We ran WC on PdCu2Si [Amm2] (remark: doubtful) and found that its avg. Fermi velocity v_F is 6.885 10⁵ m/s.

We ran DFT-HSE06 on CaAlBSnO6 [R3] and found that its calculated bandgap is 4.7 eV.